First-principles data

[PBEsol on HSE06 geometries] wurtzite GaN (space group P63mc), Fe on Ga's site next to interstitial Be, charge +1, spin 2, about Cs symmetry, nucleus: Ga with 4 N at 1.92 to 1.96 Å, 3.23 Å from the atom with the most spin: quadrupole coupling eQVzz/h of ⁶⁹Ga = 4.65 MHz, net spin on the atom (in its Voronoi cell) = 0.013 electrons